Crystal, Space group, Case, Functional, Remark, Result
tetragonal BiAlCo2Ta2, I-42d, -, r2SCAN meta-GGA, -, mean atomic volume 17.0 Å³ per atom
orthorhombic CoCu4Ru3, Amm2, -, GGA-PBEsol, doubtful: it relaxed to a cell whose proportions differ from the given one's by over 8%, density of states within about 0.2 eV of the Fermi energy 1.022 states/eV per atom
rhombohedral V2TaC2, R-3m, -, PET-MAD-S 1.6 (machine-learned potential), without LO-TO splitting, ω_max(Γ) 665 1/cm
chalcopyrite GaCuTe2, I-42d, under uniaxial strain of -1.5% in the [100] direction, PET-OMat-S (machine-learned potential), -, "E_strain 0.803 meV atom⁻¹; σ (uniaxial, tension positive) -0.596 GPa"